Mg3Ca2H10 in C2/m, #12
functional: r2SCAN shifted to the HSE06 gap
zero-frequency electronic refractive index: 1.99
clamped-ion dielectric permittivity ε(∞): 3.94
index of refraction n for 589 nm light: 2.06
optical birefringence (λ → ∞): 0.020
birefringence at a wavelength of 589 nm: 0.024
Vd: 18